Calculated properties

Task: estimate the rev-vdW-DF2 result for the band of the Si-H stretch of SiH bonded to three Si (2 modes per cell) at the reacting site before the step H* + H* → H2(g) (at two bonded surface atoms (Si-H and Si-H)) on (110) surface of silicon covered by hydrogen atoms (simulation cell of 1.3 nm²) (remark: not checked against measurements).
Answer: infrared intensity (per cell, field normal to the surface) 19 km/mol

Task: estimate the rev-vdW-DF2 result for the band of the Si-O stretch of OH bonded to Si (mixed with the motion of the slab's own bonds; one mode per cell) at the reacting site after the step O-HfCl3* + H2S → O-HfCl2(SH)* + HCl (earlier: HfCl4 binds at O-H and loses Cl as HCl) on hydroxylated (101) face of α-cristobalite SiO2 with 4.9 OH nm⁻² present as single silanols (simulation cell of 1.6 nm²) (remark: not checked against measurements; the product may have lower forms).
Answer: infrared intensity (per cell, field normal to the surface) 45 km/mol